DFT results

r²SCAN+rVV10 predicts that Zn-doped wurtzite Al0.67Sc0.33N with 18.8% cation substitution and compensating N vacancies on 6.25% of N sites (single-domain, fully relaxed Al23Sc16Zn9N45 supercell, one special quasi-random structure) (remark: not checked against measurements) has an elastic constant C11 of 248 GPa, an elastic constant C12 of 136 GPa, an elastic constant C13 of 113 GPa, an elastic constant C33 of 159 GPa and an elastic constant C44 of 83 GPa.

DFT (PBEsol) gives polar orthorhombic (Pca21) Hf0.5Zr0.5O2 with Ti on 6.25% of the cation sites ((111)-oriented film, ε = -1% (biaxial), one Hf15Zr15Ti2O64 special quasirandom structure, monodomain, x1 along the long cell axis, x3 along P referenced to fluorite) (remark: not checked against measurements) a piezoelectric constant d33,f of a clamped film (along its normal) of -2.02 pm/V.

r2SCAN meta-GGA predicts that magnesium-doped InAs (F-43m) with a dopant concentration of 2.8×10²⁰ atoms/cm³ (1.56% of the indium replaced) (periodic impurity array (q = 0), undoped r2SCAN+rVV10 latt. params., w/o SOC) (remark: not checked against measurements) has a Fermi level below the valence band edge (undoped host with as many holes in rigid bands) of 0.115 eV and a density of states at the Fermi level (undoped host with as many holes in rigid bands) of 3.7e+21 per eV per cm³.

r2SCAN meta-GGA predicts that an O atom (bonded to 2 Ga and 1 Zn; 2.99 Å from the defect) at an O vacancy (charge +2; the missing O was bonded to 3 In and 1 Ga; nearest metals In at 2.4 Å, In at 2.6 Å, Ga at 2.7 Å, In at 3.0 Å and Zn at 3.6 Å) in InGaZnO4 (amorphous, low density, 4.75 g/cm³) (remark: not checked against measurements; a learned potential made the glass; the structure isn't a minimum in HSE06; includes a lasting rearrangement of the glass; without the cell's charged background, about 0.2 eV higher per unit of positive charge; with the core hole its sign may differ) has an initial-state O 1s binding-energy shift (relative to its element's mean in the defect-free film) of 0.21 eV and an initial-state O 1s binding-energy shift (relative to the same atom without the defect) of 0.05 eV.

PBEsol ΔSCF on HSE06 geometries gives a Si atom (bonded to 3 O at 1.67 to 1.78 Å and 2 C at 1.95 to 2.09 Å; bonded to the added C; 1.2 Å into the amorphous SiO2 from the interface at the C face (000-1) of 4H-SiC) at interstitial C (charge -1; spin moment 1 μB; 0.4 Å into the amorphous SiO2 from the interface at the C face (000-1) of 4H-SiC) in a stack of SiO2/4H-SiC (polar faces, model 3) (remark: atoms' shifts narrowly missed their lab check; one small model of the interface; a lower structure may be missing; the frozen core made Si's shifts 12% too large in test molecules; includes this model's interface dipole; not converged with the cell's size) an initial-state part of the Si 2p shift (relative to the mean line inside the 4H-SiC without the defect) of 0.10 eV.

r²SCAN+rVV10 gives the reaction SiH3CH3(g) → SiH2CH3* + H* (dissociative adsorption; SiH2CH3 goes to the Ge atom and H to the B atom) at the two atoms of one dimer (bare Ge and bare B) on clean Ge(001)-2×1 (2.56 nm² cell) (remark: the saddle covers only a later part of the step; the saddle may be that of another motion) a Si-Ge distance at the transition state (a bond that the reaction forms) of 2.63 Å, a H-B distance at the transition state (a bond that the reaction forms) of 1.22 Å, a Si-H distance at the transition state (a bond that the reaction breaks) of 1.93 Å and a lower bound on the transition state's imaginary frequency of 73 cm-1.

PBEsol on HSE06 geometries predicts that the (O_C–H_i) defect complex in 4H-SiC (No. 186) (4H polytype, charge 0, spin 1/2, on the quasi-cubic site of C, about C1 symmetry, nucleus: Si with 4 C at 1.88 to 1.89 Å, 3.05 Å from the atom with the most spin) (remark: this charge is never the stable one) has a net spin on the atom (in its Voronoi cell) of 0.013 electrons.

scalar-relativistic ωB97M-V predicts that an isolated pair of neutral In and Ta atoms (lowest electronic state found, relative to the separate atoms) (remark: not checked against measurements; lacks spin-orbit coupling, which matters here) has an interaction energy (1.8 Å apart) of 10.08 eV, an interaction energy (2 Å apart) of 3.955 eV, an interaction energy (2.2 Å apart) of 0.991 eV, an interaction energy (2.4 Å apart) of -0.594 eV and an interaction energy (2.6 Å apart) of -1.227 eV.

DD-RSH-CAM predicts that Cd_Si in α-Si3N4 (Wyckoff 6c, CN = 4 (N), d_avg = 1.73 Å) has a transition level above valence band (0/-1) of 1.58 eV, a transition level below conduction band (0/-1) of 5.67 eV, a transition level above valence band (-1/-2) of 2.18 eV and a transition level below conduction band (-1/-2) of 5.07 eV.

r²SCAN+rVV10 predicts that the reaction [C6H13S]* + HfCl4 → Cl* + [C6H13S]HfCl3 at a full inhibitor layer of hexanethiol (bound by HexSH → C6H13S* + ½ H2; 6.1 per nm²), less one molecule per cell, on bare (110) face of tungsten (surface cell area 1.48 nm²) (remark: not checked against measurements; the reference layer relaxed to a lower form) has a reaction energy (from the separated reactants to the separated products) of 2.41 eV.

r²SCAN+rVV10 predicts that N-(trimethylsilyl)dimethylamine on clean Ir(111) (non-dissociative adsorption, θ = 0.98 nm⁻²) has a net Bader charge on the adsorbate of 0.18 e and a work function change on adsorption of -1.63 eV.

ωB97M-V//ωB97X-D3(BJ) gives the gas-phase dissociation MoCl5(NHtBu)⁻ (in loosely held pieces) → MoCl4(NHtBu) + Cl⁻ (remark: not checked against measurements; far from the other functionals) a dissociation energy at 0 K of 2.75 eV.

rev-vdW-DF2//r²SCAN+rVV10 predicts that Si(100)-(2×1) with one H on each dimer atom and adsorbed TaCl5 (non-dissociative adsorption, θ = 0.85 nm⁻²) (remark: not checked against measurements) has an adsorption energy (negative if bound) of -0.71 eV.

r²SCAN with semicore states predicts that an O atom (bonded to 2 In and 2 Zn at 2.00 to 2.30 Å) in amorphous 3:1:1 indium-gallium-zinc oxide (defect-free, melt-quenched sample 2) (remark: such values missed their lab check; a learned potential made the glass; the sign means little, as η is near 1) has a quadrupole coupling C_Q of ¹⁷O of 2.01 MHz.

r2SCAN meta-GGA predicts that a Zn atom (bonded to 4 O at 1.92 to 2.06 Å) in amorphous oxide of Ga and Zn in the atomic ratio 1:5 (defect-free, melt-quenched sample 1) (remark: such values missed their lab check; a learned potential made the glass) has a quadrupole coupling C_Q of ⁶⁷Zn of 23.5 MHz and a field-gradient asymmetry η of 0.55.

r²SCAN (VASP) gives Ag_i at the (111) ESF in Ge (No. 227) (q = +1) (remark: not checked against measurements) a segregation energy (on the lowest site in or beside the fault, negative if bound) of -0.240 eV.

scalar-relativistic MP2 predicts that an isolated B⁰–Cl⁰ atom pair (head-on approach along the lowest potential curve found, at the stated c.m. energy) (remark: not checked against measurements) has a distance of closest approach (at 1000 eV) of 0.2894 Å and a distance of closest approach (at 3000 eV) of 0.1617 Å.

LAK on r²SCAN geometries gives an O atom (bonded to 2 In and 1 Zn; 3.57 Å from the defect) at interstitial H (charge +1; as a hydroxyl; nearest metals Zn at 2.4 Å, Zn at 2.5 Å, In at 2.8 Å, Ga at 3.0 Å and In at 3.1 Å) in amorphous In-Ga-Zn oxide (In:Ga:Zn = 2:1:2) (remark: such values missed their lab check; a learned potential made the glass) a quadrupole coupling C_Q of ¹⁷O of -5.53 MHz.

optB88-vdW//r²SCAN+rVV10 predicts that the reaction Ru(tmm)(CO)3 → Ru(tmm)(CO)2* + CO* (Ru(tmm)(CO)3 = tricarbonyl(trimethylenemethane)ruthenium) at a full inhibitor layer of 1-hexyne (bound by BuCCH → C6H9* + ½ H2; 6.1 per nm²) on bare (111) face of copper (surface cell area 1.48 nm²) (remark: not checked against measurements; a surface atom is drawn up, over an unknown barrier; from a constrained structure, not a true saddle; its electronic state is in doubt) has a transition-state energy (relative to the separated reactants) of 2.92 eV, an activation barrier (from the adsorbed state) of 3.30 eV and a shift of the transition-state energy by the inhibitor (inhibited less uninhibited surface, each at its best site) of 2.96 eV.

DFT (PBEsol) predicts that orthorhombic Pca2_1 ZrO2 with Gd and Ga on 6.25% and 6.25% of the cation sites and compensating V_O on 3.12% of the O sites (fully relaxed, single Zr28Gd2Ga2O62 SQS) has a mean static permittivity (at fixed strain) of 29.4, a static permittivity along the long axis a (at fixed strain) of 22.6, a static permittivity along b (at fixed strain) of 27.2 and a static permittivity along the polar axis c (at fixed strain) of 38.4.

RPBE//rev-vdW-DF2 predicts that the reaction cyclo[C(CCH3)CCHCHCH]* → cyclo[CCCHCHCH]* + CH3C* on Si-terminated CoSi2(111) has an activation barrier from the adsorbed reactant of 1.23 eV.

RPBE//rev-vdW-DF2 gives TiHF on N/Ti-terminated TiN(100) (remark: the same calculation in rev-vdW-DF2 missed its lab check) a formation energy (against Ti(s) and HF(g)) of -1.02 eV.

rev-vdW-DF2 gives CHOH_ad → COH_ad + H_ad on RhSi(011) (MnP-type, Si-terminated, axes b < a < c) a C-H distance in the transition state (breaking bond) of 1.59 Å, a magnitude of the transition state's imaginary frequency (rigid slab) of 754 cm-1, a net Bader charge on the adsorbate in the transition state of -0.77 e and a zero-point correction to the forward barrier of -0.16 eV.

HSE06 ΔSCF on r²SCAN+rVV10 geometries predicts that a Cl atom (in Cl3Zr; bonded to Zr; accepting an H bond from O; Cl-Zr 2.42 Å; one of 2 alike) of the adsorbed product of the step O-H* + ZrCl4 → O-ZrCl3* + HCl on hydroxylated α-Al2O3(0001) slab carrying 15.3 bridging OH groups per square nanometer of surface (adsorbed at a surface density of 0.73 × 10¹⁴ per cm²) (remark: its lab check passed, but had no case like this; the product may have lower forms) has a core-level Cl 2p3/2 binding energy (from the vacuum level of the adsorbate-free surface, calibrated to one measured line) of 202.80 eV.